DFT results

compound; symmetry; case; functional; remark; result
HgBa2CuO4; P4/mmm, no. 123; La-for-Ba substitution (La_Ba), 1-in-8 replacement; GGA-PBEsol; doubtful; substitution energy -1.91 eV
CeRh2P2(100) surface; P4/nmm, no. 129; t_film = 6.2 Å; MACE-MPA-0 (machine-learned potential); -; surface energy 1.08 J/m²